Cd2SiP4O14 (space group C2/c, no. 15) was studied in r2SCAN, where its mean Bader charge on cadmium atoms equals 1.47 e, its mean Bader charge on silicon atoms equals 3.38 e, its mean Bader charge on phosphorus atoms equals 3.89 e and its mean Bader charge on oxygen atoms equals -1.56 e.